| formula | symmetry | system | method | remark | result |
|---|---|---|---|---|---|
| Mg2BiPO6 | #63 | Ge dopant on a Bi site, 1/4 substitution | MS-PBEl | - | total magnetization of the cell 1 μ_B; max. atomic spin moment m_s 0.363 μ_B |
| SrO2 | #63 | Rb dopant on a Sr site, 1/12 substitution | r2SCAN meta-GGA | - | total magnetization of the cell 1 μ_B; max. atomic spin moment m_s 0.228 μ_B |
| LiNbO2 | #194 | Ca dopant on a Nb site, 1/8 substitution | r2SCAN meta-GGA | - | total magnetization of the cell 2.938 μ_B; max. atomic spin moment m_s 0.427 μ_B |
| NbMo3Se4Te4 | P3m1 | Fe substituting for Mo (next to 6 Te), 8.33% Fe | optPBE-vdW | doubtful: the cells may differ in a second way, such as a distortion that only some of them made, so their differences needn't come from the stated change | total magnetization of the cell 1.334 μ_B |
| tetragonal YOCl | #129 | neutral Li interstitial, supercell size: 24 atoms | DFT (PBEsol) | - | total magnetization of the cell 0.910 μ_B; max. atomic spin moment m_s 0.097 μ_B |
| VTe4 | - | Mn dopant on a vanadium site in a sheet, 1/4 substitution | r2SCAN meta-GGA | doubtful: the moment doesn't fit the electron count, so bands are partly filled on this k-mesh | total magnetization of the cell 7.393 μ_B; max. atomic spin moment m_s 4.311 μ_B |
| MnSbS2Br | #12 | Cr dopant on a Mn site (next to 4 Br and 2 S), 25% Cr doping | r2SCAN meta-GGA | - | total magnetization of the cell 19 μ_B; max. atomic spin moment m_s 4.500 μ_B |
| TiRh2Ni | #123 | Fe dopant on a Ni site, 1/8 substitution | DFT (PBEsol) | doubtful | total magnetization of the cell 1.224 μ_B |